DFT results

With TPSS, we obtain for substitutional Cd on the Al site in A15 V3Al (sublattice concentration 1/8) (remark: doubtful: it includes the strain energy of another functional's geometry) a ΔE_sub of 1.64 eV. Calculations on substitutional W on the Ta site in monoclinic TiNb2TaC4 (P2/m, No. 10) (sublattice concentration 1/4) with r²SCAN+D3(BJ)+SOC (remark: doubtful: it includes the strain energy of another functional's geometry) yield a ΔE_sub of 1.78 eV. With rev-vdW-DF2, we obtain for Br substituting for Te (next to 3 Ti) in TiMoSe2Te2 (P3m1) (1 in 8) a ΔE_sub of -1.28 eV. Calculations on a substitutional Cd impurity in face-centered cubic Rh (sublattice concentration 1/27) with MACE-MPA-0 (machine-learned potential) yield a ΔE_sub of 0.51 eV. With PBE+D3(BJ), we obtain for substitutional P on the Se site in trigonal HfSSe (P3m1, No. 156) (sublattice concentration 1/9) a ΔE_sub of 2.11 eV. Calculations on substitutional Li on the Ca site in orthorhombic Ca2NiH4 (Cmmm, No. 65) (sublattice concentration 1/8) with GGA-PBE (remark: doubtful: it includes the strain energy of another functional's geometry) yield a ΔE_sub of 0.69 eV. Calculations on substitutional Li on the Zn site in B2 LaZn (sublattice concentration 1/16) with PET-OMat-S (machine-learned potential) yield a ΔE_sub of 0.73 eV. With GGA-PBE, we obtain for substitutional Ga on the Ge site in trigonal GeSi2C2Sn (P3m1, No. 156) (sublattice concentration 1/4) (remark: doubtful) a ΔE_sub of -0.02 eV. With PBE+D3(BJ), we obtain for substitutional Sn on the Mg site in orthorhombic Li2Mg (Cmcm, No. 63) (sublattice concentration 1/12) (remark: doubtful: it includes the strain energy of another functional's geometry) a ΔE_sub of -1.65 eV. Calculations on substitutional Ga on the Al site (site 2 of 2) in monoclinic In4Al2N5P (Cm, No. 8) (sublattice concentration 1/4) with LDA (remark: doubtful: it includes the strain energy of another functional's geometry) yield a ΔE_sub of 1.49 eV. Calculations on substitutional Te on the P site in tetragonal Y2PCl3 (P4/mmm, No. 123) (sublattice concentration 1/4) with PET-OMat-S (machine-learned potential) yield a ΔE_sub of -0.80 eV. Calculations on substitutional Mg on the Cr site in a sheet of CrCl3 (sublattice concentration 1/8) with revPBE (remark: doubtful: it includes the strain energy of another functional's geometry) yield a ΔE_sub of -0.72 eV. Calculations on substitutional Ga on the In site (next to 1 As and 3 P) in orthorhombic In6P5As (C222, No. 21) (sublattice concentration 1/12) with GGA-PBE yield a ΔE_sub of -0.20 eV. Calculations on substitutional Sb on the S site in β-NaS (+1% biaxial strain in the (0001) plane, 1/16 doping) with r²SCAN (remark: doubtful: it includes the strain energy of another functional's geometry) yield a ΔE_sub of 2.10 eV. Calculations on substitutional vanadium on the Ti site in rhombohedral ZrTiN2 (R-3m, No. 166) (sublattice concentration 1/7) with PET-MAD-S 1.6 (machine-learned potential) yield a ΔE_sub of 1.67 eV. Calculations on substitutional Pt on the Ti site in tetragonal Sr2TiFeO6 (P4/mmm, No. 123) (sublattice concentration 1/4) with r²SCAN (remark: doubtful: it includes the strain energy of another functional's geometry) yield a ΔE_sub of 8.57 eV. With optB88-vdW, we obtain for substitutional Sb on the Cu site in tetragonal SnCuO2 (P4mm, No. 99) (sublattice concentration 1/8) (remark: doubtful: it includes the strain energy of another functional's geometry) a ΔE_sub of -1.51 eV. Calculations on substitutional Ga on the Sn site in a sheet of SnSb2Te4 (sublattice concentration 1/4) with r²SCAN (remark: doubtful: it includes the strain energy of another functional's geometry) yield a ΔE_sub of 0.49 eV. Calculations on substitutional Ge on the Sn site in trigonal SnSi4C5 (P3m1, No. 156) (sublattice concentration 1/4) with SevenNet-l3i5 (machine-learned potential) yield a ΔE_sub of -1.70 eV. Calculations on substitutional P on the S site (next to 3 Bi) in monoclinic BiSb3S2Te4 (Cm, No. 8) (sublattice concentration 1/6) with SevenNet-0+D3(BJ) (machine-learned potential) yield a ΔE_sub of 1.22 eV. With r²SCAN, we obtain for substitutional Te on the As site in orthorhombic InAl3AsPSb2 (Pmm2, No. 25) (sublattice concentration 1/4) a ΔE_sub of 1.05 eV. Calculations on substitutional Zn on the Al site in rhombohedral ScAlO3 (R32, No. 155) (sublattice concentration 1/8) with LAK (remark: doubtful: it includes the strain energy of another functional's geometry) yield a ΔE_sub of 5.74 eV. Calculations on substitutional Te on the Cl site (next to 3 Ca and 3 Sr) in rhombohedral BaSrCa2N2Cl2 (R3m, No. 160) (sublattice concentration 1/8) with GGA-PBE yield a ΔE_sub of 2.96 eV. Calculations on substitutional Pb on the In site (site 3 of 3) in rhombohedral In3Ga3PAs5 (R3, No. 146) (sublattice concentration 1/12) with PET-OMat-S (machine-learned potential) yield a ΔE_sub of 0.99 eV.